| Formula | Space group | Case | Theory | Remark | Result |
|---|---|---|---|---|---|
| cobalt disilicide | Fm3̄m, no. 225 | Bi dissolved, chemical-potential range limited by precipitation of the pure elements or by vacancies forming spontaneously, without other compounds as competing phases | r²SCAN | this method missed its lab check; this route is in doubt | equilibrium Ea for Si-vacancy-assisted diffusion from the ground-state site, Co-rich 2.28 eV; activation energy for Si-vacancy-mediated diffusion at equilibrium under Si-rich conditions, referenced to the most stable site 2.90 eV |
| niobium disilicide | P6₂22, no. 180 | Ni dissolved, chemical-potential range limited by precipitation of the pure elements or by vacancies forming spontaneously, without other compounds as competing phases | r²SCAN | this method missed its lab check | equilibrium Ea for Si-vacancy-assisted diffusion from the ground-state site, Nb-rich 2.36 eV; activation energy for Si-vacancy-mediated diffusion at equilibrium under Si-rich conditions, referenced to the most stable site 3.31 eV |
| WSi2 | I4/mmm | dissolved Ca, rich limits set by the pure elements or spontaneous vacancies, ignoring other compounds | RPBE on r2SCAN geometries | the same calculation in r2SCAN missed its lab check; may not be converged with the cell's size; this route is in doubt | equilibrium Ea for Si-vacancy-assisted diffusion from the ground-state site, W-rich 1.87 eV; activation energy for Si-vacancy-mediated diffusion at equilibrium under Si-rich conditions, referenced to the most stable site 3.28 eV |
| iridium monosilicide | Pnma, no. 62 | Mg dissolved, chemical-potential range limited by precipitation of the pure elements or by vacancies forming spontaneously, without other compounds as competing phases | optB86b-vdW on r2SCAN geometries | the same calculation in r2SCAN missed its lab check; this route is in doubt | equilibrium Ea for Si-vacancy-assisted diffusion from the ground-state site, Ir-rich 3.13 eV; activation energy for Si-vacancy-mediated diffusion at equilibrium under Si-rich conditions, referenced to the most stable site 6.63 eV |